DFT (PBE) run on CrCuS2 (11-20) surface (R3m), slab thickness = 5.2 Å finished: maximum spin magnetic moment on a single atom = 2.907 μB